Simulation summary

tetragonal Ta3Ag2 [I4/mmm] / MACE-MPA-0 (machine-learned potential) / volume per atom: 17.9 Å^3/atom
orthorhombic Ti4RhCu [Cmmm] / r²SCAN / density of states within about 0.2 eV of the Fermi energy: 0.528 states/eV per atom
trigonal Ge2Bi2S5 [P-3m1] / GLLB-SC (remark: doubtful) / hole effective mass (harmonic mean over directions): 0.406 m_0
tetragonal HfTiCoIn [P4mm] / PBEsol+SOC / total magnetic moment per atom: 0.07 Bohr magnetons per atom
cubic BaTiPb2O6 [F-43m] / PBEsol / volume per atom: 13.7 Å^3/atom
triclinic C18H4F4N4S4 [P-1] / r2SCAN+rVV10 / calculated E_gap: 1.21 eV
orthorhombic Ni2CuIn5 [Imm2], at p = 4 GPa / r²SCAN / first-shell In bond distance (max.): 3.207 Å / ΔV/V: -5.518 %
tetragonal Cs3RuO4 [I4/mmm] / PBEsol / total magnetic moment per atom: 0.12 Bohr magnetons per atom
trigonal PdCu3Au3In5 [P3m1] / PBEsol / volume per atom: 19.3 Å^3/atom
Sc2GaAl3 [R-3m] / HSE03 / calculated E_gap: 0.00 eV
cubic Lu3ScSb4 [Pm-3m], uniaxially strained by -1.5% along [111] / rMS-RPBEl (remark: doubtful) / E(ε) − E(0): 0.503 meV atom⁻¹
triclinic PbBiAsO5 [P-1] / HISS / calculated E_gap: 4.92 eV
InGaAl8As4P6 [Pm], +1.5% biaxial strain in the (001) plane / r²SCAN / hole effective mass (harmonic mean over directions): 0.296 m_0 / E(ε) − E(0): 5.549 meV atom⁻¹ / half-trace of the in-plane stress tensor (compression negative): 2.658 GPa
tetragonal Pb2TiO4 [I4/mmm], at p = 12 GPa / MACE-MPA-0 (machine-learned potential) / volume per atom: 13.4 Å^3/atom
In2Al5P7 [R3m] / HSE06 / ρ_calc: 3.155 g/cc / average nearest-neighbor distance: 2.386 Å / lattice parameter along the a axis: 3.951 Å / length of lattice vector c: 67.89 Å / avg. NN distance at the In site (4 neighbors): 2.500 Å
cubic K2LiGaF6 [Fm-3m], at p = 10 GPa / HSE06 / calculated E_g^dir: 9.662 eV